DFT results

Crystal; Space group; Case; Functional; Remark; Total spin magnetic moment of the cell [μ_B]; Highest spin moment of any atom [μ_B]
AgCu2PS4; Pmn21; Pd substituting for Cu, 12.5% Pd; DFT-PBEsol; doubtful; 0.447; 0.147
InTaO4; Pnc2; mercury incorporated on the indium sublattice (HgIn), 1 in every 4 substituted; r2SCAN+D3(BJ); -; 1; 0.243
2H delafossite CuAlO2; -; bromine incorporated on the oxygen sublattice (BrO), 1 in every 16 substituted; DFT-r2SCAN; -; 0.938; 0.178
KCa2O6I; R3; neutral calcium-site vacancy (VCa) (site 1 of 2), 40-atom simulation cell; DFT-r2SCAN; -; 2; 0.369
kaliochalcite (KH3Cu2S2O10); -; neutral copper-site vacancy (VCu), 36-atom simulation cell; LDA+U; -; 1; 0.663
Cd6Hg2PS7; Amm2; dopants on nearby sites; r2SCAN+D3(BJ)-ATM; doubtful: the moment doesn't fit the electron count, so bands are partly filled on this k-mesh; 0.815; 0.179
Ga6AlCN6; C2221; well-separated dopants; r2SCAN-L; doubtful: the moment doesn't fit the electron count, so bands are partly filled on this k-mesh; 1.397; 0.194
β-MgMoO4; -; silver incorporated on the molybdenum sublattice (AgMo) (site 1 of 2), 1 in every 4 substituted; TASK; -; 3.001; 0.803
LaSbO4; C2/c; barium incorporated on the lanthanum sublattice (BaLa), 1 in every 8 substituted; r2SCAN+rVV10; -; 1; 0.283
CaPd3S4; Pm-3n; phosphorus incorporated on the sulfur sublattice (PS), 1 in every 16 substituted; rev-vdW-DF2; doubtful: the moment doesn't fit the electron count, so bands are partly filled on this k-mesh; 0.777; 0.209
BaAu2O2; I41/amd; neutral hydrogen interstitial (H_i), 30-atom simulation cell; DFT-r2SCAN; -; 1; 0.144
Ga3AlN3P; Pm; neutral Ga vacancy (site 1 of 3), 32-atom cell; DFT-PBEsol; doubtful: the moment doesn't fit the electron count, so bands are partly filled on this k-mesh; 0.778; 0.156